Within transition-state theory on rev-vdW-DF2//r2SCAN+rVV10, the reaction Hf(NO3)4 → HfN4O12* (with its ring open) at a full inhibitor layer of acetic acid (bound by AcOH → C2H3O2* + ½ H2; 7.6 per nm²) on bare Ru(0001) (1.57 nm² cell, gas at 10 Pa) (remark: not checked against measurements; a product has no bond to the surface, and might desorb; an inhibitor lifts off the surface, over an unknown barrier; includes a rearrangement of the surface; the adsorbed precursor is ionized, so this holds only at about one per cell; the inhibitors move aside, over an unknown barrier; with estimated vibrations) is found to have a log10(net TOF / s⁻¹) at 150 °C, without competing reactions of 0.2, a log10(net TOF / s⁻¹) at 250 °C, without competing reactions of -0.2 and a log10(net TOF / s⁻¹) at 350 °C, without competing reactions of -0.5.